am-InGaZnO4 with a surface OH concentration of 6.9 per nm², surface Ga atom (bonded to 4 O, and to N of the adsorbate; 0.9 Å below the adsorbate-free surface's top heavy atom; one of 2 alike) beside intact adsorbed Sn(NMe2)4, coverage 0.86 per nm² / r2SCAN ΔSCF on r2SCAN+rVV10 geometries (remark: its lab check passed, but had no case like this; one small patch, and a learned potential made the glass; the surface is metastable, as it has a lower form; at best metastable, as a reacted form is lower) / core-level Ga 2p3/2 binding-energy shift (relative to the substrate's own line): 0.32 eV / initial-state part of the Ga 2p3/2 shift (relative to the substrate's own line): 0.09 eV / final-state (screening) part of the Ga 2p3/2 shift (relative to the substrate's own line): 0.23 eV